Calculated properties

Formula	Symmetry	System	Theory	Result
ordered Ga0.75Al0.25N	Pm	-	DFT-PBE	cell parameter a 5.194 angstrom; b lattice parameter 3.195 angstrom; cell parameter along the c axis 5.532 angstrom; ρ_calc 5.284 g/cm³; mean nearest-neighbor separation 1.935 angstrom; angle between the a and c axes of the conventional cell 90.04 degrees
GeBiSb3Te7	P3m1	-	rVV10	cell parameter a 4.397 angstrom; cell parameter along the c axis 24.02 angstrom; ρ_calc 6.358 g/cm³; mean nearest-neighbor separation 3.084 angstrom
Zn2PBr	-	2D sheet	DFT-PBEsol	cell parameter a 3.957 angstrom; mean nearest-neighbor separation 2.350 angstrom; separation of the outermost nuclei along the surface normal 3.581 angstrom
ordered Hg0.8Zn0.2Se	R3m	under biaxial strain of -1% in the (0001) plane	DFT-PBEsol	cell parameter a 4.226 angstrom; cell parameter along the c axis 53.01 angstrom; ρ_calc 7.671 g/cm³; mean nearest-neighbor separation 2.584 angstrom; minimum first-shell distance around Zn 2.439 angstrom; distance from zinc to the furthest atom in its first coordination sphere 2.532 angstrom
IrPt2PdSi4	Pm	-1% [010] uniaxial strain	DFT-PBEsol	cell parameter a 5.504 angstrom; b lattice parameter 3.515 angstrom; cell parameter along the c axis 6.008 angstrom; ρ_calc 11.45 g/cm³; mean nearest-neighbor separation 2.408 angstrom; minimum first-shell distance around Pd 2.400 angstrom
HfZrO4	Cmmm	-3% biaxial strain in the (001) plane	DFT-PBEsol	cell parameter a 6.623 angstrom; b lattice parameter 6.637 angstrom; cell parameter along the c axis 3.290 angstrom; ρ_calc 7.665 g/cm³; mean nearest-neighbor separation 2.036 angstrom; minimum first-shell distance around O 2.025 angstrom
Ru3PtNi3Ge4	P3m1	under biaxial strain of -2.25% in the (0001) plane	DFT-PBEsol	cell parameter a 3.919 angstrom; cell parameter along the c axis 11.15 angstrom; ρ_calc 10.80 g/cm³; mean nearest-neighbor separation 2.392 angstrom; minimum first-shell distance around Ge 2.265 angstrom; distance from germanium to the furthest atom in its first coordination sphere 2.799 angstrom
CePbAl2O6	R32	-	DFT-PBE	cell parameter a 5.403 angstrom; cell parameter along the c axis 13.16 angstrom; ρ_calc 7.448 g/cm³; mean nearest-neighbor separation 2.018 angstrom; minimum first-shell distance around Ce 2.288 angstrom; distance from cerium to the furthest atom in its first coordination sphere 2.288 angstrom
MoFePtNi	P4mm	-	DFT-PBE	cell parameter a 2.686 angstrom; cell parameter along the c axis 7.519 angstrom; ρ_calc 12.42 g/cm³; mean nearest-neighbor separation 2.604 angstrom
RuNi3	Pmmn	-	DFT-PBEsol	cell parameter a 4.103 angstrom; b lattice parameter 5.013 angstrom; cell parameter along the c axis 4.323 angstrom; ρ_calc 10.35 g/cm³; mean nearest-neighbor separation 2.487 angstrom; minimum first-shell distance around Ru 2.497 angstrom
HfZr2VN4	Pmm2	-1.2% [010] uniaxial strain	DFT-PBE	cell parameter a 3.186 angstrom; b lattice parameter 4.461 angstrom; cell parameter along the c axis 6.343 angstrom; ρ_calc 8.617 g/cm³; mean nearest-neighbor separation 2.204 angstrom; minimum first-shell distance around Hf 2.183 angstrom
Mg3Al2O6	R3m	under biaxial strain of -1.6% in the (0001) plane	DFT-PBEsol	cell parameter a 3.098 angstrom; cell parameter along the c axis 40.85 angstrom; ρ_calc 3.269 g/cm³; mean nearest-neighbor separation 1.910 angstrom; minimum first-shell distance around O 1.789 angstrom; distance from oxygen to the furthest atom in its first coordination sphere 2.016 angstrom